Within PET-OMAD-S (machine-learned potential), NbW2Mo3 (Amm2) (remark: without LO-TO splitting) is found to have a maximum zone-center phonon frequency (no LO-TO splitting) of 250 cm⁻¹.